* Ba2As(101) surface (I4/mmm, #139), top layer a half layer of Ba, then Ba and As: r2SCAN+rVV10 work function 2.13 eV
* YPt5Al2(103) surface (I4/mmm, #139), top layer Pt, then Pt and Al: DFT-r2SCAN work function 4.70 eV
* NbCoAs(100) surface (Pnma, #62), top layer Nb, then Co: DFT-r2SCAN work function 3.92 eV
* Cr3Si-type Nb3Si(110) surface, top layer a half layer of Si, then Nb: DFT-r2SCAN work function 4.17 eV
* Ba3MgIr2O9(11-20) surface (P6_3/mmc, #194), top layer 3 O, then Ba3MgIr2O3: DFT-r2SCAN work function 4.58 eV
* Hf3Zr5N8(01-12) surface (R-3m, #166), top layer Hf2Zr2N4, then HfZr3N4: DFT-r2SCAN work function 2.13 eV
* CoRh2Se4(100) surface (C2/m, #12), top layer 2 Se, then Rh: DFT-r2SCAN work function 5.90 eV
* Sc6Ga2CO(101) surface (P4/mmm, #123), top layer Sc (out of Sc2O), then ScGa: DFT-r2SCAN work function 3.04 eV
* CaNi3(10-11) surface (R-3m, #166), top layer Ca, then Ni: DFT-r2SCAN work function 2.70 eV
* L12 Ni3Pd(110) surface, top layer a half layer of Ni, then NiPd: DFT-r2SCAN work function 4.54 eV
* CeCo2Si2(103) surface (I4/mmm, #139), top layer Co, then Si: DFT-r2SCAN work function 3.80 eV
* FeCo3Ga2 (P4/mmm), (001) surface, ending in Co over Fe: DFT-r2SCAN work function 4.14 eV
* WBe22(100) surface (Fd-3m, #227), top layer Be, then 4 Be: DFT-r2SCAN work function 4.88 eV
* Zr6Zn5Ga (Immm), (001) surface, ending in Zr2Zn2 over Zr2Zn2: DFT-r2SCAN work function 4.06 eV
* Sn3Te4(10-11) surface (R-3m, #166), top layer Te, then Sn and Te: r2SCAN+rVV10 work function 4.87 eV
* Sc3FeC4(101) surface (Immm, #71), top layer a half layer of Sc, then Sc and 2 C: DFT-r2SCAN work function 3.05 eV